At the PBEsol on rescaled r2SCAN geometries level, (111) cleavage through a layer of substitutional La on Al sites in Al (Fm-3m, cubic) (La coverage 3.63 atoms nm⁻² or 1 per 4 primitive 1×1 cells, no net cell charge, cleavage through a 2.30 Å interlayer gap) (remark: the same calculation in r2SCAN missed its lab check; the guests by themselves already part the crystal) shows a change in relaxed work of separation per La atom (bulk-to-surface segregation energy, negative if embrittling) of -1.30 eV and a relative shift of the relaxed separation work from the pure-crystal value of -38.3 %.